First-principles data

When epsilon-gallium selenide is calculated with r2SCAN+rVV10, the electron effective mass is 0.26 m_e. Experiment gives GaSe (phase not stated) an electron mass of 1.6 m_e (along c).
We ran DFT-r2SCAN on B2 ScAl (space group Pm-3m) and found that its volume is 19.1 Å³/atom.
When BeZnSn2Sb4 (space group I-42m) is calculated with DFT-r2SCAN, the density is 5.55 g/cm³, the energy above competing phases is 5 meV/atom and the cohesive energy is 2.80 eV/atom.
When Co3RhP8 (space group P1) is calculated with DFT-r2SCAN, the electronic permittivity is 21.48, the lowest optical vibration is 155 cm⁻¹, the highest vibration at Γ, with the longitudinal shift is 492 cm⁻¹, the largest principal refractive index is 4.75 and the mean Born charge of Co is -4.95 e.